Simulation summary

| Formula | Case | Functional | Remark | Result |
|---|---|---|---|---|
| reaction RhO(Cp)* → Rh(Cp)* + O* on Rh(211) | - | harmonic transition-state theory on rev-vdW-DF2 | this method missed its lab check on barriers; a bond is so stretched that an adsorbate may be little more than its pieces; the barrier may be far too high, as the path may not begin at the reactant's lowest pose | lg(k_fwd/s⁻¹) at 200 °C 7.1; lg(k_fwd/s⁻¹) at 300 °C 8.2; lg(k_fwd/s⁻¹) at 400 °C 8.9 |
| reaction acac* → CH3C(O)CHC(CH2)O* + H* on Ni/Si-terminated NiSi(010) (axes b < a < c) | acac: acetylacetonate | harmonic transition-state theory on RPBE//rev-vdW-DF2 | - | lg(k_fwd/s⁻¹) at 200 °C 0.4; lg(k_fwd/s⁻¹) at 300 °C 2.6; lg(k_fwd/s⁻¹) at 400 °C 4.1; log10 of the reverse rate constant in s⁻¹ at 300 °C, per site at unit coverages 2.6 |
| the reaction AlCpI* → Al(Cp)* + I* on Al/Rh-terminated RhAl(110) | - | harmonic transition-state theory on rev-vdW-DF2 | this method missed its lab check on barriers; the barrier may be far too high, as the path may not begin at the reactant's lowest pose | lg(k_fwd/s⁻¹) at 200 °C 8.6; lg(k_fwd/s⁻¹) at 300 °C 9.5; lg(k_fwd/s⁻¹) at 400 °C 10.2; log10 of the reverse rate constant in s⁻¹ at 300 °C, per site at unit coverages 3.2 |
| the reaction Ti(CH3)Cl3* + H* → Ti(CH3)Cl2* + HCl* on Al-terminated γ-TiAl(110) | - | harmonic transition-state theory on r2SCAN+rVV10//rev-vdW-DF2 | the same calculation in rev-vdW-DF2 missed its lab check on barriers; the energy of spin polarization is rev-vdW-DF2's; the slab's lower magnetic state isn't used | log10(kf/s⁻¹) at 200 °C, per site at unit coverages -10.6; log10(kf/s⁻¹) at 300 °C, per site at unit coverages -6.2; log10(kf/s⁻¹) at 400 °C, per site at unit coverages -3.1; log10 of the reverse rate constant in s⁻¹ at 300 °C, per site at unit coverages 11.8 |